DFT results

Compound & Space group & System & Theory & Result \\
\hline
tetragonal lithium calcium germanate & I$\bar{4}$2m, #121 & - & PBEsol & compression modulus 89 GPa \\
hexagonal ZrC$_2$ & P6/mmm, #191 & constrained to the ZrB$_2$ lattice & PW91 & N(E) within ~0.2 eV of E$_F$ 0.327 states/eV per atom; avg. Fermi velocity v$_F$ 7.897 10⁵ m/s \\